Calculations on a trivalent silicon defect bonded to three Si atoms near the interface of HfO2/SiO2 on Si(001) (0.6 Å into the Si from interface 4, the lower (001) face of Si against SiO2, total charge 0, reaction: Si• + H2O → Si-OH + H) with HISS (remark: one path at one site in one model; the released atom ends up bonded, not free; not checked against measurements) yield a forward energy barrier of 1.36 eV, a reverse barrier of 1.03 eV and an energy of reaction (final minus initial state) of 0.32 eV.

Calculations on a Ge dangling bond backed by two O and one Ge near the GeO2/Ge(001) interface (model 2) (1.1 Å into the amorphous GeO2 from interface 1, total charge 0, reaction: Ge• + HF → Ge-F + H) with LC-ωPBE (remark: one path at one site in one model; a route with other bond changes is lower; an end point may not be fully relaxed; more than one step, with one saddle converged; the path dips below its start; not checked against measurements) yield a forward energy barrier of 1.97 eV.

Calculations on V_O defect in the interface region of a-HfO2 on a-In2O3 (0.6 Å into the amorphous In2O3 from interface 1, total charge 0, reaction: the O vacancy + H2 → 2 H on its cations) with r2SCAN (remark: one path at one site in one model; not checked against measurements) yield a forward energy barrier of 1.13 eV, a reverse barrier of 1.01 eV and an energy of reaction (final minus initial state) of 0.12 eV.

Calculations on an O vacancy near the interface of amorphous Al2O3 on ZnO(11-20) (0.5 Å into the amorphous Al2O3 from interface 1, total charge +1, reaction: H in the O vacancy → the vacancy + H on a nearby anion) with r2SCAN (remark: one path at one site in one model; not checked against measurements) yield a forward energy barrier of 2.66 eV, a reverse barrier of 0.62 eV and an energy of reaction (final minus initial state) of 2.04 eV.

Calculations on near-interfacial oxygen vacancy in the SiO2/Si(001) system (0.0 Å into the Si from interface 1, total charge 0, reaction: Si-Si + H2O → Si-OH + H-Si) with HSE06 (remark: one path at one site in one model; the bonds that change differ from those named; may include a change elsewhere in the stack; not checked against measurements) yield a forward energy barrier of 2.11 eV, a reverse barrier of 2.24 eV and an energy of reaction (final minus initial state) of -0.13 eV.

With r2SCAN, we obtain for an As dangling bond (backed by two Ga and one Al) near the interface of Al2O3 on As-terminated GaAs(001) (1.0 Å into the GaAs from interface 2, the lower As-terminated (001) face of GaAs against Al2O3, total charge +1, reaction: As-H + H on an anion → bare As + H2) (remark: one path at one site in one model; the bonds that change differ from those named; an end point may not be fully relaxed; more than one step, with one saddle converged; the path dips below its start; the reactants have a lower arrangement; a lower spin state wasn't relaxed; not checked against measurements) a forward energy barrier of 0.17 eV.

Calculations on the •Si≡N3 defect near the interface of Si3N4 on polar-face Al0.25Ga0.75N (1.0 Å into the amorphous Si3N4 from interface 2, the N face, (000-1), of Al0.25Ga0.75N against Si3N4, total charge 0, reaction: Si• + HF → Si-F + H) with LC-ωPBE (remark: one path at one site in one model; the released atom ends up bonded, not free; the start is hardly a minimum; not checked against measurements) yield a forward energy barrier of 0.01 eV.

With r2SCAN, we obtain for a near-interface C dangling bond backed by three Si, SiO2 on 4H-SiC(11-20) (0.8 Å into the 4H-SiC from interface 2, total charge 0, reaction: C• + H2 → C-H + H) (remark: one path at one site in one model; the same calculation in HSE06 missed its lab check) a forward energy barrier of 0.90 eV, a reverse barrier of 0.58 eV and an energy of reaction (final minus initial state) of 0.32 eV.